DFT results

Crystal  Space group  Method  Magnetic moment per atom [μ_B/atom]
lithium manganese tantalum oxide (Li4MnTaO6)  C2  r2SCAN+U  0.33
Ni3Fe2V(PO4)6  R3  r2SCAN+U  0.14
magnesium nickel chloride (MgNiCl4)  Imma  r2SCAN+U  0.00
radium neptunium oxide (RaNpO3)  Imma  r2SCAN+U  0.00
MnZrSe3  C2/m  r²SCAN  0.00
MnCu14Al  Amm2  r²SCAN  0.00
manganese iron telluride (MnFeTe4)  C2/m  r2SCAN+rVV10  0.55
La2CuN2F2  I4/mmm  r²SCAN  0.00